First-principles data

Within r2SCAN, the point defect Bi_Sn in A15 SnTa3 (12.5% Bi) is found to have a lattice constant a of 5.300 Å, a mean distance from the doped site to its 12 nearest neighbours of 2.995 Å and a change in volume per atom of 0.307 %.